Computed values

[r2SCAN+rVV10] Sn(NMe2)4 adsorbed on a free monolayer of MoS2, with one top S in 16 missing, intact molecule, surface coverage 0.72 nm^-2: shortest non-bonded adsorbate H to surface Mo distance = 3.31 Å, largest Sn-N bond length change upon adsorption = -0.021 Å, largest C-N bond length change upon adsorption = -0.012 Å